With Boltzmann equation in the hybrid HSE06, we obtain for Cd2MnTe3 (P3m1) a proportion of lattice thermal conductivity due to interband phonon tunnelling at 300 K (Boltzmann transport, HSE06) of 1.19 % and a mean relative phonon linewidth at 300 K (HSE06) of 1.8 %.